Crystal; Space group; Case; Functional; Remark; Defect formation enthalpy ΔHf [eV]
CaMg2Rh; Pnma; neutral Ca vacancy, 32-atom cell, from the pure elements; HSE; doubtful: it includes the strain energy of another functional's geometry; 2.07
Nb5SiAs2; C2/c; neutral Nb-on-As antisite (Nb_{As}), 32-atom supercell, referenced to the pure elements; rev-vdW-DF2; doubtful: it includes the strain energy of another functional's geometry; 2.42
Sc2GeO5; C2/c; neutral O vacancy (site 7 of 8), 48-atom cell, from the pure elements; r2SCAN+rVV10; -; 7.10
TiNb3CN3; Pm-3m; neutral C vacancy (V_{C}), 32-atom supercell, referenced to the pure elements; HSE; doubtful: it includes the strain energy of another functional's geometry; -0.13
LaPd4Ag2; I4/mmm; neutral Ag vacancy (V_{Ag}), 28-atom supercell, referenced to the pure elements; PET-OMat-S (machine-learned potential); -; 1.40
TaMoS3Se; P3m1; neutral S vacancy (site 6 of 6), 36-atom cell, from the pure elements; SG4; doubtful: it includes the strain energy of another functional's geometry; 2.82
Ca2Ni3P4; P-4m2; neutral Ni-on-P antisite (Ni_{P}) (5-fold site), 36-atom supercell, referenced to the pure elements; r²SCAN; -; 2.25
ScFeAl2; P4/mmm; neutral Sc-on-Al antisite, 32-atom cell, from the pure elements; GGA-PBEsol; -; 0.65
InGa2AlS6; C2/c; neutral In interstitial, 40-atom cell, from the pure elements; GGA-PBEsol; -; 1.96
BiGaSe3; P-1; neutral F interstitial defect (F_{i}), 30-atom supercell, referenced to the pure elements; rMS-RPBEl; doubtful: it includes the strain energy of another functional's geometry; -1.74
SrAg2Te2; P-3m1; neutral Te vacancy (V_{Te}), 45-atom supercell, referenced to the pure elements; r²SCAN; -; 2.61
Al3As2Sb; Pm; neutral As vacancy (V_{As}) (site 3 of 4), 48-atom supercell, referenced to the pure elements; PBEsol+D3(BJ); doubtful: it includes the strain energy of another functional's geometry; 4.07
InAl3As2Sb2; Cmm2; neutral As vacancy (V_{As}), 32-atom supercell, referenced to the pure elements; GGA-PBEsol; -; 3.08
In4PAsSb2; I-42m; neutral Sb vacancy (V_{Sb}), 32-atom supercell, referenced to the pure elements; PET-OMat-S+D3(BJ) (machine-learned potential); -; 1.97
Pt7Ag5; Pmm2; neutral Pt-on-Ag antisite (Pt_{Ag}) (next to 5 Ag and 7 Pt), 36-atom host supercell, Pt-rich regime; vdW-DF; doubtful: it includes the strain energy of another functional's geometry; 0.10
ZrCd; P4/nmm; neutral Cd vacancy (V_{Cd}), 36-atom host supercell, Cd-rich regime; HSE; doubtful: it includes the strain energy of another functional's geometry; 1.33
SnGeSi12; R3m; neutral Si-on-Sn antisite, 56-atom cell, from the pure elements; GGA-PBEsol; -; -0.69
GaAl5N4P2; Cm; neutral Al vacancy (V_{Al}) (site 3 of 5), 24-atom supercell, referenced to the pure elements; SCAN+rVV10; doubtful: it includes the strain energy of another functional's geometry; 4.87
HfZr2S4Se2; P-3m1; neutral Se-on-S antisite (Se_{S}) (next to 3 Zr), 36-atom supercell, referenced to the pure elements; DFT-LDA; doubtful: it includes the strain energy of another functional's geometry; 0.48
In2Al; Fddd; neutral Al-on-In antisite (Al_{In}) (13-fold site), 36-atom host supercell, In-rich regime; GGA-PBEsol; -; 0.07
CaIr2SiGe; P4/nmm; neutral Ge-on-Si antisite (Ge_{Si}), 30-atom supercell, referenced to the pure elements; GGA-PBEsol; -; 0.77
Cr3WMo2C6; P3m1; neutral C vacancy (V_{C}) (site 4 of 6), 48-atom supercell, referenced to the pure elements; r²SCAN; -; 1.96
TiCo; Pnma; neutral Ti vacancy (V_{Ti}), 32-atom host supercell, Co-rich regime; r2SCAN+rVV10; -; 2.72
In2Al3PSb4; Imm2; neutral Al vacancy (V_{Al}) (site 2 of 3), 50-atom supercell, referenced to the pure elements; GGA-PBEsol; -; 2.75
In5Ga3TeSe7; Pm; neutral Se-on-Ga antisite (Se_{Ga}) (site 3 of 3), 32-atom supercell, referenced to the pure elements; vdW-DF2; doubtful: it includes the strain energy of another functional's geometry; 2.35
CaRh3O4; Pm-3n; neutral O vacancy (V_{O}), 32-atom supercell, referenced to the pure elements; r²SCAN; -; 3.65
CaLa2Zn; P4/mmm; neutral Zn vacancy, 32-atom cell, from the pure elements; r2SCAN+SOC; -; 1.29
Ga4Al6P5Sb5; P1; neutral Sb vacancy (V_{Sb}) (site 3 of 5), 40-atom supercell, referenced to the pure elements; DFT-LDA; doubtful: it includes the strain energy of another functional's geometry; 3.27
In3Ga2Al3P8; Pm; neutral O interstitial defect (O_{i}), 32-atom supercell, referenced to the pure elements; HSE; doubtful: it includes the strain energy of another functional's geometry; -1.93
Sc2Zr3Zn2; R3m; neutral Zn vacancy (V_{Zn}) (next to 4 Sc, 3 Zn and 4 Zr), 28-atom supercell, referenced to the pure elements; HSE; doubtful: it includes the strain energy of another functional's geometry; 1.95
ScAgZrS4; Imma; neutral Ag vacancy (V_{Ag}), 28-atom supercell, referenced to the pure elements; r2SCAN+rVV10; doubtful: it includes the strain energy of another functional's geometry; 1.34
PbRu2ZrO6; R3; neutral Pb vacancy (V_{Pb}), 40-atom supercell, referenced to the pure elements; DFT-LDA; doubtful: it includes the strain energy of another functional's geometry; 1.62